## Pt3Ti2NiAl9 [No. 146]
LAK results
remark: doubtful: it includes the strain energy of another functional's geometry
formation energy from the elements: -0.55 eV atom⁻¹

## TiNi2Si3 [I4/mmm], (101) surface, 7.3 Å film
r2SCAN results
density of states within about 0.2 eV of the Fermi energy: 0.454 states/eV per atom

## Cd5HgS3Se3 [Cm], neutral S interstitial, 36-atom cell
CAM-B3LYP results
calculated maximum bandgap in the neighbourhood of the Fermi energy: 4.175 eV
calculated energy separation between the highest filled and lowest empty states: 4.175 eV

## (101) MgSc4Al5 surface [No. 123], thickness t = 9.3 Å
r2SCAN results
workfunction: 3.65 eV

## In5Al3N8 [No. 6], neutral In vacancy (site 1 of 4), periodic cell with 32 atoms
PBEsol results
calculated energy separation between the highest filled and lowest empty states: 0.159 eV

## Pb4SnS5 [No. 87]
EV93 results
calculated Eg^dir: 0.584 eV

## SnSi4 [Imma], neutral Si interstitial, 50-atom cell, Si-rich
mBEEF results
remark: doubtful: it includes the strain energy of another functional's geometry
energy of formation: 3.90 eV

## La4HfAs5 [No. 79]
PBEsol results
formation energy from the elements: -1.39 eV atom⁻¹

## CsB3H8 (caesium octahydrotriborate) [No. 63], neutral Cs vacancy, periodic cell with 72 atoms
PBE0 results
calculated maximum bandgap in the neighbourhood of the Fermi energy: 5.116 eV
calculated energy separation between the highest filled and lowest empty states: 2.106 eV
total magnetic moment per cell: 1 μ_B
largest local magnetic moment (spin contribution): 0.079 μ_B

## MgPt4NiPd3 [Fmm2]
PBEsol results
ΔE_mix vs. I4/mmm MgPt4Pd4 and I4/mmm MgPt4Ni4: 8.070 meV atom⁻¹
Poisson's ratio from the Hill-averaged bulk and shear moduli: 0.330
polycrystalline longitudinal elastic wave velocity vl: 4.576 km/s
transverse wave speed cT in a polycrystalline solid: 2.305 km/s
ΘD (elastic): 316.4 K

## Ta5WSn2 [P-4m2]
HSE06 results
calculated energy band gap: 0.00 eV

## (10-11) OsTlO3 surface [No. 148], thickness t = 9.0 Å
PBEsol results
E_surf: 0.47 J m⁻²

## La4GePTe2 [No. 10], neutral Te-on-P antisite defect, periodic cell with 32 atoms
r²SCAN+SOC results
density of states within about 0.4 eV of the Fermi energy: 0.346 states/eV per atom

## FrSrF3 [No. 221], neutral F vacancy, periodic cell with 35 atoms
r2SCAN results
average outward displacement of the defect's nearest neighbors: -0.004 Å
maximum change in position of a host atom: 0.112 Å

## FeSb2 (iron diantimonide) [No. 58], (010)-oriented surface, thickness t = 16.1 Å
PBEsol results
E_surf: 1.23 J m⁻²

## VSe2H [No. 160], 2D slab, 3L
rVV10 results
calculated energy band gap: 0.92 eV